Computed values

the hexagonal PbKP (112̄0) surface (P6₃mc) (6.2 Å thick layer) was studied in DFT (PBEsol), where its conduction band minimum below the vacuum level equals 3.00 eV.
A two-dimensional structure of orthorhombic InSn₂SbSe₅ (Cmc2₁) (1L) was studied in DFT-LDA, where its conduction band minimum below the vacuum level equals 3.99 eV.
Within r2SCAN+D3(BJ), the rhombohedral HgCd₄S₄Se (112̄0) surface (R3m) (6.2 Å thick layer) is found to have a conduction band minimum below the vacuum level of 4.12 eV.
Within HSE06 hybrid DFT, a two-dimensional structure of rhombohedral Ge₆SnTe₈ (R3̄) (2-layer slab) is found to have a conduction band minimum below the vacuum level of 4.88 eV.